DFT results

| Crystal | Space group | Method | Calculated widest gap in the density of states around E<sub>F</sub> [eV] | Calculated energy of the lowest unoccupied state relative to the highest occupied state [eV] |
|---|---|---|---|---|
| InGa3S4 | R3m | DD-RSH-CAM | 2.539 | 2.539 |